| crystal | space group | case | functional | remark | result |
|---|---|---|---|---|---|
| florenskyite (TiFeP) | - | single tantalum impurity atom | r²SCAN | it replaces Ti; with a chemical potential of -2.06 eV for the replaced atom | solution energy relative to the elemental solute -1.18 eV |
| Mn | P4132 | dilute Si solute | r²SCAN | it replaces Mn | solution energy relative to the elemental solute -0.75 eV; volume change -8.9 Å³ per solute atom |
| EuZrSe3 | Pnma | dilute Te solute | r²SCAN | it replaces Se; with a chemical potential of -1.34 eV for the replaced atom | solution energy relative to the elemental solute -0.39 eV |
| orthorhombic dinickel silicide | - | single copper impurity atom | r²SCAN | it replaces Si; with a chemical potential of -1.27 eV for the replaced atom | solution energy relative to the elemental solute 0.13 eV |
| ζ-Mn2N | Pbcn | dilute Hf solute on Mn's site | r²SCAN | with a chemical potential of -0.04 eV for the replaced atom | solution energy relative to the elemental solute -1.03 eV |
| orthorhombic La3Ni3Zn | No. 63 | single silicon impurity atom | r²SCAN | it replaces Zn; with a chemical potential of -0.55 eV for the replaced atom | solution energy relative to the elemental solute -1.63 eV |
| orthorhombic nickel bismuthide | No. 63 | single tin impurity atom | r²SCAN | it replaces Bi; with a chemical potential of 0.0 eV for the replaced atom | solution energy relative to the elemental solute -0.37 eV |
| CsCl-type PdIn | - | single antimony impurity atom | r²SCAN | it replaces In; with a chemical potential of -0.49 eV for the replaced atom | solution energy relative to the elemental solute 0.41 eV |
| cubic NiCu3 | No. 221 | single cobalt impurity atom | r²SCAN | it replaces Cu; with a chemical potential of 0.0 eV for the replaced atom | solution energy relative to the elemental solute 0.31 eV |
| L10 platinum manganese | - | single copper impurity atom | r²SCAN | it replaces Mn; with a chemical potential of -1.23 eV for the replaced atom | solution energy relative to the elemental solute -0.43 eV |
| hexagonal LiTbGe | No. 189 | dilute substitutional boron impurity at the germanium site (BGe) | r²SCAN | with a chemical potential of -2.46 eV for the replaced atom | solution energy relative to the elemental solute 0.46 eV |
| tetragonal Mg2Pt | No. 140 | single manganese impurity atom | r²SCAN | it replaces Mg; with a chemical potential of -0.34 eV for the replaced atom | solution energy relative to the elemental solute 0.23 eV |
| cubic Ta4C3N | No. 221 | single sulfur impurity atom | r²SCAN | it replaces N; with a chemical potential of -1.7 eV for the replaced atom | solution energy relative to the elemental solute 0.78 eV |
| orthorhombic Ir3Si4 | No. 62 | dilute substitutional boron impurity at the silicon site (BSi) | r²SCAN | with a chemical potential of -0.45 eV for the replaced atom | solution energy relative to the elemental solute 0.35 eV |
| L12 FeNi3 | - | single palladium impurity atom | r²SCAN | it replaces Ni; with a chemical potential of -0.16 eV for the replaced atom | solution energy relative to the elemental solute 0.14 eV |
| NiPt3Si4 | P21/m | dilute Sb solute | r²SCAN | it replaces Si; with a chemical potential of -0.37 eV for the replaced atom | solution energy relative to the elemental solute 0.92 eV |